Task: estimate the RPA@r²SCAN result for MnRe$_{3}$Al$_{2}$ in #38.
Answer: energy of mixing from Mn2Al and Re2Al in the I4/mmm structure 24.63 meV/atom